Q: What does VASP (PBE, full mesh) give for 15 µm thick silicon (doping level 6E14/cm³) containing tellurium impurities?
A: The last level's depth under the conduction edge is 0.352 eV and the log10 of the dark current is -16.7 A/cm².